Computed values

crystal & symmetry & method & result \\
\hline
MoSiC$_2$ & R3m & PBEsol & C13 122.0 GPa; C33 435.2 GPa; C44 73.57 GPa; unscreened plasma energy averaged over polarisation directions 3.129 eV; ω$_p$ (basal plane) 3.446 eV; Drude plasma energy ħω_p along the c axis 2.373 eV \\
LiCd$_2$AlSe$_4$ & I$\bar{4}$ & PBEsol & C13 37.39 GPa; C33 58.43 GPa; C44 21.44 GPa; Voigt-Reuss-Hill Poisson ratio ν$_{VRH}$ 0.337; isotropic aggregate V$_P$ 3.762 km/s; aggregate shear-wave velocity V$_S$ 1.867 km/s \\